Calculated properties

Task: estimate the r²SCAN+rVV10 result for CrAsS4 (C2/m).
Answer: net magnetization 0.0 μB per atom